HSE06 + Boltzmann transport with a constant mean free path predicts that LaCu2Sn2 in P4/nmm, No. 129 (crystal structure from r2SCAN) (remark: not checked against measurements) has a transverse orbital magnetoresistance Δρ/ρ (averaged over three axes, with field times mean free path at 100 T nm) of 4.0 %, a transverse orbital magnetoresistance Δρ/ρ (averaged over three axes, with field times mean free path at 1000 T nm) of 67 %, a longitudinal orbital magnetoresistance Δρ/ρ (averaged over three axes, with field times mean free path at 100 T nm) of 2.2 % and a longitudinal orbital magnetoresistance Δρ/ρ (averaged over three axes, with field times mean free path at 1000 T nm) of 30 %.
LAK + Boltzmann transport with a constant mean free path gives ZrTi2O in Cmmm, No. 65 (r2SCAN-relaxed structure, c < a < b) (remark: not checked against measurements) a transverse orbital magnetoresistance Δρ/ρ (averaged over three axes, with field times mean free path at 100 T nm) of 1.0 %, a transverse orbital magnetoresistance Δρ/ρ (averaged over three axes, with field times mean free path at 1000 T nm) of 29 %, a longitudinal orbital magnetoresistance Δρ/ρ (averaged over three axes, with field times mean free path at 100 T nm) of 0.41 % and a longitudinal orbital magnetoresistance Δρ/ρ (averaged over three axes, with field times mean free path at 1000 T nm) of 14 %.
r²SCAN + SOC + Boltzmann transport with a constant mean free path predicts that Mo2Ni6P3 in Pmmn, No. 59 (r2SCAN-relaxed structure, a < c < b) (remark: not checked against measurements) has a transverse orbital magnetoresistance Δρ/ρ (averaged over three axes, with field times mean free path at 100 T nm) of 3.1 %, a transverse orbital magnetoresistance Δρ/ρ (averaged over three axes, with field times mean free path at 1000 T nm) of 72 %, a longitudinal orbital magnetoresistance Δρ/ρ (averaged over three axes, with field times mean free path at 100 T nm) of 1.0 % and a longitudinal orbital magnetoresistance Δρ/ρ (averaged over three axes, with field times mean free path at 1000 T nm) of 17 %.
r²SCAN + Boltzmann transport with a constant mean free path predicts that Li9Al4 in C2/m (r2SCAN structure, axes b < c < a) (remark: not checked against measurements) has a transverse orbital magnetoresistance Δρ/ρ (averaged over three axes, with field times mean free path at 100 T nm) of 2.2 %, a transverse orbital magnetoresistance Δρ/ρ (averaged over three axes, with field times mean free path at 1000 T nm) of 47 %, a longitudinal orbital magnetoresistance Δρ/ρ (averaged over three axes, with field times mean free path at 100 T nm) of 0.82 % and a longitudinal orbital magnetoresistance Δρ/ρ (averaged over three axes, with field times mean free path at 1000 T nm) of 15 %.
PBEsol + Boltzmann transport with a constant mean free path gives Cu2Mo3Se4 in P-1, No. 2 (r2SCAN-relaxed structure, a < b < c) (remark: not checked against measurements) a transverse orbital magnetoresistance Δρ/ρ (averaged over three axes, with field times mean free path at 100 T nm) of 2.3 %, a transverse orbital magnetoresistance Δρ/ρ (averaged over three axes, with field times mean free path at 1000 T nm) of 64 %, a longitudinal orbital magnetoresistance Δρ/ρ (averaged over three axes, with field times mean free path at 100 T nm) of 1.4 % and a longitudinal orbital magnetoresistance Δρ/ρ (averaged over three axes, with field times mean free path at 1000 T nm) of 31 %.
PBEsol + Boltzmann transport with a constant mean free path predicts that SrZn2 in Imma (r2SCAN structure, axes a < c < b) (remark: not checked against measurements) has a transverse orbital magnetoresistance Δρ/ρ (averaged over three axes, with field times mean free path at 100 T nm) of 3.2 %, a transverse orbital magnetoresistance Δρ/ρ (averaged over three axes, with field times mean free path at 1000 T nm) of 75 %, a longitudinal orbital magnetoresistance Δρ/ρ (averaged over three axes, with field times mean free path at 100 T nm) of 1.9 % and a longitudinal orbital magnetoresistance Δρ/ρ (averaged over three axes, with field times mean free path at 1000 T nm) of 25 %.
PBEsol + Boltzmann transport with a constant mean free path gives LaCo2B2 in I4/mmm, No. 139 (crystal structure from r2SCAN) (remark: not checked against measurements) a transverse orbital magnetoresistance Δρ/ρ (averaged over three axes, with field times mean free path at 100 T nm) of 0.71 %, a transverse orbital magnetoresistance Δρ/ρ (averaged over three axes, with field times mean free path at 1000 T nm) of 19 %, a longitudinal orbital magnetoresistance Δρ/ρ (averaged over three axes, with field times mean free path at 100 T nm) of 0.33 % and a longitudinal orbital magnetoresistance Δρ/ρ (averaged over three axes, with field times mean free path at 1000 T nm) of 10 %.
HSE06 + Boltzmann transport with a constant mean free path predicts that TiCu2P in I41/amd, No. 141 (crystal structure from r2SCAN) (remark: not checked against measurements) has a transverse orbital magnetoresistance Δρ/ρ (averaged over three axes, with field times mean free path at 100 T nm) of 3.9 %, a transverse orbital magnetoresistance Δρ/ρ (averaged over three axes, with field times mean free path at 1000 T nm) of 92 %, a longitudinal orbital magnetoresistance Δρ/ρ (averaged over three axes, with field times mean free path at 100 T nm) of 1.2 % and a longitudinal orbital magnetoresistance Δρ/ρ (averaged over three axes, with field times mean free path at 1000 T nm) of 22 %.
r²SCAN + SOC + Boltzmann transport with a constant mean free path gives Os4Al13 in C2/m, No. 12 (crystal structure from r²SCAN, cell edges b, c, a in order of increasing length) (remark: not checked against measurements) a transverse orbital magnetoresistance Δρ/ρ (averaged over three axes, with field times mean free path at 100 T nm) of 1.1 %, a transverse orbital magnetoresistance Δρ/ρ (averaged over three axes, with field times mean free path at 1000 T nm) of 38 %, a longitudinal orbital magnetoresistance Δρ/ρ (averaged over three axes, with field times mean free path at 100 T nm) of 0.52 % and a longitudinal orbital magnetoresistance Δρ/ρ (averaged over three axes, with field times mean free path at 1000 T nm) of 16 %.
LAK + Boltzmann transport with a constant mean free path gives RbCu4S3 in P4/mmm, No. 123 (crystal structure from r2SCAN) (remark: not checked against measurements) a transverse orbital magnetoresistance Δρ/ρ (averaged over three axes, with field times mean free path at 100 T nm) of 0.65 %, a transverse orbital magnetoresistance Δρ/ρ (averaged over three axes, with field times mean free path at 1000 T nm) of 23 %, a longitudinal orbital magnetoresistance Δρ/ρ (averaged over three axes, with field times mean free path at 100 T nm) of 0.14 % and a longitudinal orbital magnetoresistance Δρ/ρ (averaged over three axes, with field times mean free path at 1000 T nm) of 2.1 %.
LAK + Boltzmann transport with a constant mean free path gives YGe3 in Cmcm, No. 63 (r2SCAN-relaxed structure, c < a < b) (remark: not checked against measurements) a transverse orbital magnetoresistance Δρ/ρ (averaged over three axes, with field times mean free path at 100 T nm) of 3.0 %, a transverse orbital magnetoresistance Δρ/ρ (averaged over three axes, with field times mean free path at 1000 T nm) of 62 %, a longitudinal orbital magnetoresistance Δρ/ρ (averaged over three axes, with field times mean free path at 100 T nm) of 1.6 % and a longitudinal orbital magnetoresistance Δρ/ρ (averaged over three axes, with field times mean free path at 1000 T nm) of 28 %.
r²SCAN + SOC + Boltzmann transport with a constant mean free path predicts that Li7Ge2 in Cmmm, No. 65 (r2SCAN-relaxed structure, c < a < b) (remark: not checked against measurements) has a transverse orbital magnetoresistance Δρ/ρ (averaged over three axes, with field times mean free path at 100 T nm) of 0.96 %, a transverse orbital magnetoresistance Δρ/ρ (averaged over three axes, with field times mean free path at 1000 T nm) of 42 %, a longitudinal orbital magnetoresistance Δρ/ρ (averaged over three axes, with field times mean free path at 100 T nm) of 0.40 % and a longitudinal orbital magnetoresistance Δρ/ρ (averaged over three axes, with field times mean free path at 1000 T nm) of 19 %.
PBEsol + Boltzmann transport with a constant mean free path predicts that delta-TaN in Fm-3m (r2SCAN structure) (remark: not checked against measurements; the lattice has imaginary phonons at 295 K in one or more functionals) has a transverse orbital magnetoresistance Δρ/ρ (averaged over three axes, with field times mean free path at 100 T nm) of 1.6 %, a transverse orbital magnetoresistance Δρ/ρ (averaged over three axes, with field times mean free path at 1000 T nm) of 26 %, a longitudinal orbital magnetoresistance Δρ/ρ (averaged over three axes, with field times mean free path at 100 T nm) of 0.36 % and a longitudinal orbital magnetoresistance Δρ/ρ (averaged over three axes, with field times mean free path at 1000 T nm) of 6.1 %.
PBEsol + Boltzmann transport with a constant mean free path predicts that A15 V3Ir (crystal structure from r2SCAN) (remark: not checked against measurements) has a transverse orbital magnetoresistance Δρ/ρ (averaged over three axes, with field times mean free path at 100 T nm) of 1.4 %, a transverse orbital magnetoresistance Δρ/ρ (averaged over three axes, with field times mean free path at 1000 T nm) of 44 %, a longitudinal orbital magnetoresistance Δρ/ρ (averaged over three axes, with field times mean free path at 100 T nm) of 0.37 % and a longitudinal orbital magnetoresistance Δρ/ρ (averaged over three axes, with field times mean free path at 1000 T nm) of 5.4 %.
LAK + Boltzmann transport with a constant mean free path gives YNb6Sn6 in P6/mmm (r2SCAN structure) (remark: not checked against measurements) a transverse orbital magnetoresistance Δρ/ρ (averaged over three axes, with field times mean free path at 100 T nm) of 4.5 %, a transverse orbital magnetoresistance Δρ/ρ (averaged over three axes, with field times mean free path at 1000 T nm) of 54 %, a longitudinal orbital magnetoresistance Δρ/ρ (averaged over three axes, with field times mean free path at 100 T nm) of 2.0 % and a longitudinal orbital magnetoresistance Δρ/ρ (averaged over three axes, with field times mean free path at 1000 T nm) of 19 %.
PBEsol + Boltzmann transport with a constant mean free path gives Ru2P in Pnma (r2SCAN structure, axes b < a < c) (remark: not checked against measurements) a transverse orbital magnetoresistance Δρ/ρ (averaged over three axes, with field times mean free path at 100 T nm) of 2.7 %, a transverse orbital magnetoresistance Δρ/ρ (averaged over three axes, with field times mean free path at 1000 T nm) of 62 %, a longitudinal orbital magnetoresistance Δρ/ρ (averaged over three axes, with field times mean free path at 100 T nm) of 1.2 % and a longitudinal orbital magnetoresistance Δρ/ρ (averaged over three axes, with field times mean free path at 1000 T nm) of 20 %.